Simulation summary

indium-doped 3C-SiC (F-43m) with [In_C] = 4.5×10²⁰ cm⁻³ (0.926% of that sublattice), regularly spaced neutral dopants, constrained to the pristine r2SCAN cell, no SO coupling / LAK on r2SCAN geometries (remark: not checked against measurements) / doping-induced valence band edge shift (aligned at the host cores): -0.065 eV / spectral weight retained by the valence band edge: 90 % / In character at the top of the valence band: 0.4 % / valence-band-edge spin splitting ΔEv (minority − majority): 0.007 eV / EC(doped) − EC(undoped) with the host cores aligned: -0.006 eV / spectral weight retained by the conduction band edge: 97 %
interstitial hydrogen in low-density amorphous InGaZnO4 (4.75 g/cm³) / hybrid DFT (HSE06) (remark: a learned potential made the glass; probably too shallow; only 16 of 32 sites gave a value; leaves out levels buried in the valence band) / SD over sites of the filled KS level of H, q = -1: 0.13 eV
near-interface Si dangling bond (back bonds: 2 Si, 1 O) in HfO2 on Si(001), 0.6 Å into the Si from interface 2, the lower (001) face of Si against HfO2, total charge 0, reaction: Si-H + H′2 → Si-H′ + HH′ / r2SCAN+rVV10 (remark: one path at one site in one model; the same calculation in HSE06 missed its lab check) / transition-state energy relative to the isolated neutral passivated site and gas-phase H2: 2.05 eV
peroxide defect formed by hole self-trapping (charge state +2) in amorphous In-Ga-Zn-O (In:Ga:Zn = 1:3:6), on atoms up to a few Å from a valence-band-edge O atom initially bound to Zn (1.87 Å), Zn (1.91 Å) and Zn (1.92 Å) / hybrid DFT (HSE06) (remark: a learned potential made the glass; not checked against measurements, and a related check on crystals missed; a single hole may be bound too weakly; one site in one model) / effective correlation energy U_eff: -0.01 eV
ZrCu5 (space group F-43m), r2SCAN structure / r2SCAN + spin-orbit coupling / average carrier speed at the Fermi level: 3.93 ×10⁵ m/s
m-hafnia, La_{Hf}, total magnetic moment 2 μB for q = +1 and 1 μB for q = 0 / hybrid DFT (HSE06) (remark: the same atoms are lower as another defect; the host itself traps this carrier about as well) / (1+/0) defect level above the top of the valence band: 0.37 eV / (1+/0) defect level below the bottom of the conduction band: 5.35 eV
an O vacancy with added 2 F near the interface of amorphous HfO2 on amorphous InGaZn4O7, 0.6 Å into the amorphous InGaZn4O7 from interface 1 / hybrid DFT (HSE06) (remark: one site in one model; a nearby site is lower; a lower state of another sort isn't counted; includes a wider rearrangement of the stack; a lower structure may be missing; not checked against measurements) / energy required to remove 2 F as free atoms, with EF at the VBM of amorphous InGaZn4O7: 4.09 eV / binding energy of 2 F relative to free atoms (positive = bound), with the Fermi level at midgap of amorphous InGaZn4O7: 6.56 eV / Eb relative to 2 free F atoms (positive if bound), EF at the CBM of a-InGaZn4O7: 9.04 eV
quartz (silicon dioxide) (space group P3221), nearest-neighbor C_{O}–Mg_{Si} pair, charge -1, spin 1/2, about C1 symmetry, nucleus: O with 1 C at 1.40 Å and 1 Si at 1.60 Å, 1.4 Å from the atom with the most spin / r2SCAN on HSE06 geometries / ¹⁷O NQCC: -9.47 MHz / N↑ − N↓ in the atom's Voronoi cell: 0.098 electrons
CH3OH* + Cl* → CH3O* + HCl* step on the (111) surface of Mo / rev-vdW-DF2 (remark: this method missed its lab check; freeing the products takes more than this barrier; a lower minimum lies just before the saddle; no saddle was found on the path; a reactant or product has no intact minimum) / E_max(proposed path) − ΣE(separately adsorbed reactants): 1.33 eV
tetragonal (P42/nmc) Hf0.5Zr0.5O2 co-doped with La on 3.12% and Sc on 3.12% of the cation sites, with compensating vacancies on 1.56% of the O sites, unstressed, disorder represented by a single Hf15Zr15LaScO63 quasirandom cell / r2SCAN+rVV10 (remark: not checked against measurements; the tetragonal cell is distorted, and is tetragonal only on average) / shortest pseudocubic lattice parameter: 5.093 Å / intermediate axis length of the pseudocubic unit cell: 5.096 Å / longest pseudocubic lattice parameter: 5.190 Å
gas-phase reaction Ta(NEt)Et3 → Ta(NEt)Et2 + Et / a collision-limit estimate on CCSD(T)//PBE0-D3(BJ) (remark: not checked against measurements) / log10 of an upper bound on the high-pressure rate constant in s⁻¹ at 200 °C: -14.8 / log10 of an upper bound on the high-pressure rate constant in s⁻¹ at 300 °C: -8.8 / log10 of an upper bound on the high-pressure rate constant in s⁻¹ at 400 °C: -4.6
amorphous ternary oxide containing indium and zinc in a mole ratio of 1 to 2, In atom (with a share of the trapped electrons; neighbours O at 2.14, 2.19, 2.31 and 2.33 Å; nearest metal Zn at 2.87 Å; 5.55 Å from the defect) at interstitial H (charge -1; as a hydroxyl; nearest metals Zn at 2.4 Å, Zn at 2.5 Å, In at 2.6 Å, In at 2.6 Å and In at 2.8 Å) / HSE06 ΔSCF on r2SCAN geometries (remark: not checked against measurements; a learned potential made the glass; it may ionize in a larger cell; metals trap two of the electrons, and in HSE06 such forms are almost never as stable as charge +1; includes a lasting rearrangement of the glass; without the cell's charged background, about 0.2 eV higher per unit of positive charge) / In 3d chemical shift in binding energy, referenced to the average of all In sites in the defect-free film: -0.56 eV
rock salt Al0.67Sc0.33N with Ca on 4.17% of the cation sites and Si on 4.17% of the cation sites, stress-free, one quasi-random Al28Sc16Si2Ca2N48 cell / r2SCAN+rVV10 / unit-cell volume per cation site: 19.14 Å3
a bilayer of α-In2Se3-type In2S3 (fourfold side up) on α-In2Se3-type In2S3 (fourfold side down) in AbBcA BaCcB stacking, sites lettered from the bottom, anions in capitals / optB86b-vdW (remark: not checked against measurements; a layer's own planes slip at some shifts, so it may keep its form only by symmetry) / valence band maximum with respect to the top-surface vacuum level: -5.605 eV / conduction band minimum relative to the top vacuum level: -4.661 eV
vapor-phase ligand metathesis of B(CH3)3 with AlCl3 giving BCl(CH3)2 and Al(CH3)Cl2 / ωB97X-D3(BJ) / B-Cl bond length in the first product (bond formed by the reaction): 1.78 Å / Mayer bond order of the new B-Cl bond in the first product: 1.27 / q_Hirshfeld(B) in product 1: 0.20 e / Al-C bond length in the second product (bond formed by the reaction): 1.93 Å / Mayer bond order (MBO) of the newly formed Al–C bond in the second product: 1.13 / Hirshfeld charge at the Al center of the second product: 0.56 e
Ir on Ta's site in amorphous Ni50Ta50, mean over sites / RPBE on r2SCAN geometries (remark: not checked against measurements; a learned potential made the glass; only 2 sites gave a value; sites were chosen for an easy hop of the host's atom) / energy gained on bringing a Ta vacancy from far away to a neighbouring site: -0.38 eV / vacancy-mediated migration barrier into an adjacent Ta vacancy: 0.88 eV
zinc-blende ZnS, V_{Zn}, lowest-energy configuration for each charge state / hybrid DFT (HSE06) (remark: not checked against measurements) / relaxation volume for q = -2, EF at the VBM: -7.2 Å3 / ΔV_rel (q = -2, EF = EC): -27.5 Å3 / ∂E^f/∂ε_biax, (001) plane, tensile ε > 0, q = -2, EF = VBM: 28 meV/% / slope of defect formation energy vs. tensile strain, uniaxial stress along [110], charge -2, Fermi level at the valence band edge: 14 meV/%
amorphous In-Ga oxide (In:Ga = 3:1), O atom (bonded to 4 Ga; 3.19 Å from the defect) at interstitial H (charge +1; as a hydroxyl; nearest metals In at 2.4 Å, Ga at 2.6 Å, In at 2.7 Å, In at 2.9 Å and Ga at 3.2 Å) / LAK on r2SCAN geometries (remark: such values missed their lab check; a learned potential made the glass) / ¹⁷O NMR quadrupolar coupling parameter C_Q: 2.65 MHz
wurtzite GaN doped with 16.7% Gd on the cation sites, (0001) film biaxially strained by 0%, one Ga40Gd8N48 SQS, P reversal in 48 f.u., lowest path found, path unconstrained / DFT (LDA) (remark: not checked against measurements) / ΔEsw (switching barrier): 94.6 meV per formula unit
gaseous RuF3Cl, name: chlorotrifluororuthenium / ωB97X-D3(BJ) (remark: a ground state's spin is unsure) / stockholder (Hirshfeld) charge on Ru: 0.89 e / Hirshfeld charge on each F atom: -0.25 e / stockholder (Hirshfeld) charge on Cl: -0.14 e / Hirshfeld ρs(Ru): 3.01 / Hirshfeld spin density on each fluorine atom: 0.22 / Hirshfeld ρs(Cl): 0.30
2H-WSe2 (space group P63/mmc), interstitial Pd / DD-RSH-CAM (remark: a lower state may be missing; a further charge may be stable; this method missed its lab check) / sole stable charge state: 0.00 e
pair of neutral O and Ga atoms in vacuum, stationary Ga atom bombarded by O at the stated lab energy, classical treatment, repulsive wall only, lowest state found / scalar-relativistic r2SCAN (remark: not checked against measurements) / elastic stopping cross section at 123 eV: 87.3 eV Å² / elastic stopping cross section at 369 eV: 149 eV Å² / elastic stopping cross section at 1229 eV: 237 eV Å² / elastic stopping cross section at 3688 eV: 322 eV Å²
the reaction CH2CCC* → CHCCC* + H* on Ru(0001) / harmonic transition-state theory on RPBE//rev-vdW-DF2 / decadic logarithm of the forward rate coefficient in s⁻¹ at 200 °C: 7.0 / decadic logarithm of the forward rate coefficient in s⁻¹ at 300 °C: 8.1 / decadic logarithm of the forward rate coefficient in s⁻¹ at 400 °C: 9.0 / log10 of the reverse rate constant in s⁻¹ at 300 °C, per site at unit coverages: 6.8
boron nitride (space group F-43m), H_{i}, charge -1, C3v symmetry, local vibrational mode: the 2nd highest of 2, a bend or wag of H across its bond to B, 2-fold degenerate / RPBE at r2SCAN's lattice / harm. freq.: 1895 cm^-1